First-principles data

Formula, Space group, System, Method, Remark, Result
Y4B3, "Pmma, No. 51", -, DFT-r2SCAN, the magnetic order is undecided, largest atom-resolved magnetic moment 0.45 Bohr magnetons; magnetisation μ0M 0.14 T; absolute DOS spin polarization at EF 2 %; energy by which FM order is favored over the best competing order 0.0 meV per magnetic atom
GaVO4, P3121, (10-10) surface, DFT-r2SCAN, perhaps lowered by a distortion, surface energy 0.84 J/m2
Ge2N, "P-3, No. 147", -, DFT-r2SCAN, -, net magnetization 0.00 μB per atom
CaMg3Nb5, C2/m, -, DFT-r2SCAN, -, formation energy from the elements 0.03 eV atom⁻¹